r2SCAN predicts that a tellurium atom occupying an arsenic lattice site (Te(As)) in tetragonal As1 Cu3 S4 (#121) (1 in 5) has a substitution energy of 1.3 eV.

PBEsol gives a magnesium atom occupying a titanium lattice site (Mg(Ti)) in monoclinic Al8 Mo2 Ti1 (#8) (1 in 5) a substitution energy of 1.5 eV.

PBEsol predicts that an indium atom occupying a silicon lattice site (In(Si)) (site 8 of 8) in monoclinic ordered Hf1.5Ti1.5WSi4 (#6) (1 in 16) has a substitution energy of 1.6 eV.

r2SCAN predicts that an yttrium atom occupying a lanthanum lattice site (Y(La)) in orthorhombic Cu2 La2 O5 (#55) (1 in 8) has a substitution energy of 0.1 eV.

LDA gives a mercury atom occupying a cadmium lattice site (Hg(Cd)) (next to 2 S and 2 Se) in orthorhombic ordered Cd0.75Zn0.25S0.75Se0.25 (#38) (1 in 12) (remark: doubtful: it includes the strain energy of another functional's geometry) a substitution energy of 0.7 eV.

HSE06 gives Li substituting for Cd in chalcopyrite CdGeAs2 (I-42d) (1 in 8) a substitution energy of 0.2 eV.

r2SCAN+rVV10+SOC gives Bi substituting for Te in Au3NbTe4 (P-43m) (1 in 16) (remark: doubtful: it includes the strain energy of another functional's geometry) a substitution energy of 1.2 eV.

HSE06 predicts that Cl substituting for C (site 1 of 2) in Ti8C4N3O (R-3m) (1 in 8) has a substitution energy of 3.7 eV.

HSE06 predicts that a bismuth atom occupying a silicon lattice site (Bi(Si)) (site 2 of 2) in coesite (silica) (1 in 8) has a substitution energy of 8.1 eV.

PBEsol predicts that a mercury atom occupying a copper lattice site (Hg(Cu)) in tetragonal Cu2 Rb2 S4 Ti1 (#132) (1 in 8) has a substitution energy of 1.8 eV.

PBEsol predicts that a palladium atom occupying a copper lattice site (Pd(Cu)) in tetragonal Ag1 Cu1 Sr1 (#119) (1 in 10) has a substitution energy of -0.8 eV.

r2SCAN+rVV10 gives a manganese atom occupying a silver lattice site (Mn(Ag)) in stannite silver zinc tin sulfide (1 in 8) (remark: doubtful: it includes the strain energy of another functional's geometry) a substitution energy of -0.9 eV.